Calculated properties

r2SCAN gives AcO4Ta (P2_1/c, monoclinic) a κ_L along the highest-κ direction at 600 K (r2SCAN, BTE) of 1.92 W/mK.
r2SCAN predicts that Co2Fe3NiSi2 (P-4m2, tetragonal) (temperature: 600) (remark: without scattering by electrons or spins; metallic, and in good metals electrons carry most of the heat; the lattice part leaves out scattering by electrons, so may be too high) has a κ_L along the highest-κ direction at 600 K (r2SCAN, BTE) of 5.52 W/mK, an isotope-pure κ_ph at T = 600 K, averaged over directions (BTE, r2SCAN) of 5.51 W/mK, a κ_ph,a (600 K, r2SCAN BTE) of 5.45 W/mK, a phonon thermal conductivity along b at 600 K from r²SCAN Boltzmann transport calculations of 5.45 W/mK and a lattice thermal conductivity along the c axis at 600 K (BTE, r2SCAN) of 5.52 W/mK.
r2SCAN predicts that BaO8P2Si (C2/m, monoclinic) has a κ_L along the highest-κ direction at 600 K (r2SCAN, BTE) of 4.30 W/mK.
r2SCAN predicts that Al2O4Sr (P2_1, monoclinic) (temperature: 600) has a κ_L along the highest-κ direction at 600 K (r2SCAN, BTE) of 1.96 W/mK, an isotope-pure κ_ph at T = 600 K, averaged over directions (BTE, r2SCAN) of 1.86 W/mK, a proportion of heat-carrying phonon scattering due to four-phonon interactions in an r2SCAN BTE calculation at 600 K of 17.0 %, a phonon mean free path at which the normalized cumulative κ_L reaches 0.5 (BTE with r2SCAN, T = 600 K) of 11.5 nm, a κ_ph,a (600 K, r2SCAN BTE) of 1.95 W/mK and a phonon thermal conductivity along b at 600 K from r²SCAN Boltzmann transport calculations of 1.71 W/mK.
r2SCAN predicts that AlLaO6SiSr (F-43m, cubic) (temperature: 600) has a κ_L along the highest-κ direction at 600 K (r2SCAN, BTE) of 6.61 W/mK, an isotope-pure κ_ph at T = 600 K, averaged over directions (BTE, r2SCAN) of 6.62 W/mK, a proportion of heat-carrying phonon scattering due to four-phonon interactions in an r2SCAN BTE calculation at 600 K of 10.0 %, a phonon mean free path at which the normalized cumulative κ_L reaches 0.5 (BTE with r2SCAN, T = 600 K) of 9.3 nm, a κ_ph,a (600 K, r2SCAN BTE) of 6.61 W/mK and a phonon thermal conductivity along b at 600 K from r²SCAN Boltzmann transport calculations of 6.61 W/mK.
r2SCAN gives rhombohedral perovskite AlLaO3 (temperature: 600) a κ_L along the highest-κ direction at 600 K (r2SCAN, BTE) of 6.09 W/mK, an isotope-pure κ_ph at T = 600 K, averaged over directions (BTE, r2SCAN) of 5.52 W/mK, a proportion of heat-carrying phonon scattering due to four-phonon interactions in an r2SCAN BTE calculation at 600 K of 16.0 %, a phonon mean free path at which the normalized cumulative κ_L reaches 0.5 (BTE with r2SCAN, T = 600 K) of 1.7 nm, a κ_ph,a (600 K, r2SCAN BTE) of 5.23 W/mK and a phonon thermal conductivity along b at 600 K from r²SCAN Boltzmann transport calculations of 5.23 W/mK.
r2SCAN predicts that O4SiTh (P2_1/c, monoclinic) (temperature: 600) has a κ_L along the highest-κ direction at 600 K (r2SCAN, BTE) of 2.58 W/mK, an isotope-pure κ_ph at T = 600 K, averaged over directions (BTE, r2SCAN) of 2.20 W/mK, a proportion of heat-carrying phonon scattering due to four-phonon interactions in an r2SCAN BTE calculation at 600 K of 10.0 %, a phonon mean free path at which the normalized cumulative κ_L reaches 0.5 (BTE with r2SCAN, T = 600 K) of 9.8 nm, a κ_ph,a (600 K, r2SCAN BTE) of 1.96 W/mK and a phonon thermal conductivity along b at 600 K from r²SCAN Boltzmann transport calculations of 2.06 W/mK.
r2SCAN predicts that La2Nb2O12SrW (P2_1/c, monoclinic) has a κ_L along the highest-κ direction at 600 K (r2SCAN, BTE) of 1.51 W/mK.